Computed values

Formula; Symmetry; Method; Misfit strain for the best symmetry-preserving match to ZnO(0001) [%]; MCIA on ZnO(0001) (mismatch ≤ 2%) [Å²]; Misfit strain for the best simple symmetry-preserving match to ZnO(0001) [%]; ε_misfit on ZnO(0001) (best simple lattice match) [%]
ditantalum silicide; P-62m, hexagonal; r2SCAN meta-GGA; 8.1; 163; 8.1; 8.1